Computed values

We ran BEEF-vdW on rev-vdW-DF2 geometries on an ordered monolayer of the phosphonic acid C6H7O3P (R-PO(OH)2 → RPO3H* + ½ H2, R = phenyl) on bare Cu(111) (4.55 molecules per nm², 2 per cell) (remark: not checked against measurements) and found that its ΔE_rxn per molecule (vs uncoated surface + gas, negative if favourable) is -1.01 eV and its φ (uncoated substrate) is 4.99 eV.
When an ordered monolayer of the thiol C4H10S (R-SH → RS* + H*, R = butyl, H* on a surface anion) on clean monoclinic HfO₂(-111) (4.58 molecules/nm², 2 per cell) is calculated with rev-vdW-DF2 (remark: not checked against measurements; protons moved, so the layer isn't quite the equation's product), the ΔE_rxn per molecule (vs uncoated surface + gas, negative if favourable) is -1.42 eV and the area-normalised energy of reaction between the uncoated substrate and the vapour (negative when exothermic) is -6.5 eV/nm².
When an ordered monolayer of the thiol C10H5F17S (R-SH → RS* + ½ H2, R = 1H,1H,2H,2H-perfluorodecyl) on pristine Ru(0001) (2.27 molecules/nm², 1 per cell) is calculated with BEEF-vdW on rev-vdW-DF2 geometries (remark: not checked against measurements), the ΔE_rxn per molecule (vs uncoated surface + gas, negative if favourable) is -2.51 eV and the φ (uncoated substrate) is 5.23 eV.
When an ordered monolayer of the alcohol C18H38O (R-OH → RO* + ½ H2, R = octadecyl) on pristine Mo(110) (3.58 molecules/nm², 1 per cell) is calculated with rev-vdW-DF2 (remark: not checked against measurements), the ΔE_rxn per molecule (vs uncoated surface + gas, negative if favourable) is -3.20 eV, the area-normalised energy of reaction between the uncoated substrate and the vapour (negative when exothermic) is -11.5 eV/nm² and the φ (uncoated substrate) is 4.86 eV.
We ran rev-vdW-DF2 on an ordered monolayer of the phosphonic acid C11H25O3P (R-PO(OH)2 → RPO3H* + H*, R = undecyl, H* on a surface anion) on clean α-Al₂O₃(0001) surface (3.41 molecules/nm², 2 per cell) (remark: not checked against measurements; protons moved, so the layer isn't quite the equation's product; includes a rearrangement of the surface) and found that its ΔE_rxn per molecule (vs uncoated surface + gas, negative if favourable) is -4.34 eV and its area-normalised energy of reaction between the uncoated substrate and the vapour (negative when exothermic) is -14.8 eV/nm².
When an ordered monolayer of the thiol C10H5F17S (R-SH → RS* + ½ H2, R = 1H,1H,2H,2H-perfluorodecyl) on bare W(110) (2.83 molecules per nm², 1 per cell) is calculated with optB88-vdW on rev-vdW-DF2 geometries (remark: not checked against measurements), the ΔE_rxn per molecule (vs uncoated surface + gas, negative if favourable) is -3.41 eV.